Calculated properties

We ran rev-vdW-DF2 on the band of the bend of SiH bonded to three Si (4 modes per cell) at the reacting site before the step SiH2Cl2(g) → SiHCl2* + H* (at two bonded surface atoms (bare Si and bare Si)) on otherwise hydrogen-covered silicon (110) face (1.3 nm² cell) and found that its intensity-weighted mean harmonic frequency is 610 cm^-1.
We ran r2SCAN+rVV10 on the band of the antisymmetric Si-N stretch of NH bonded to two Si (one mode per cell) at the reacting site after the step N-H* + Si(nPr)Cl3 → N-Si(nPr)Cl2* + HCl on β-Si3N4(0001) with 6.0 NH2 and 6.0 NH per nm² (1.5 nm² cell) (remark: such values missed their lab check in r2SCAN+rVV10; the product may have lower forms) and found that its harmonic vibrational frequency is 1023 cm^-1.
We ran RPBE at r2SCAN's lattice on C on O's site in monoclinic HfO2 [P21/c] (charge -2, at a 4-fold site of O, C1 symmetry, local vibrational mode: the only one) (remark: its lab check passed, but had no case like this; may lie within the host's longitudinal optical band) and found that its harmonic frequency is 863 cm^-1.
When the C_O-K_i complex in α-quartz silica [P3221] (charge 0, C1 symmetry, local vibrational mode: the 2nd highest of 2, in a phonon gap) is calculated with RPBE at r2SCAN's lattice (remark: its lab check passed, but had no case like this; may lie within the host's longitudinal optical band), the harmonic frequency is 901 cm^-1.